Calculated properties

r2SCAN+rVV10 gives K3La2ThS6 (C2/m, no. 12) a CIE 1976 lightness of 42, an a* (CIELAB colour) of 7, a CIELAB b* of -6 and a C*ab of 10. r2SCAN shifted to the HSE06 gap predicts that Rh2S3 (R-3, no. 148) has a computed absorption onset relative to the band gap of 0.26 eV, a direct absorption edge (α = 10 μm⁻¹) of 1.28 eV, an α_dir(589 nm) of 46 per μm and an ideal solar cell efficiency for a 0.5 μm thick absorber with direct absorption only of 20.2 %. r2SCAN+U predicts that Fe2CrO5 (C2/c) has a largest sphere-integrated spin magnetic moment of 3.87 μ_B and an energy change from the most favourable altermagnetic order to the most favourable competing order of -10 meV per magnetic atom. r2SCAN+rVV10 gives ordered Sr1.5Ca0.5PaP3 (C2/m, no. 12) an electron effective mass of 0.70 m0.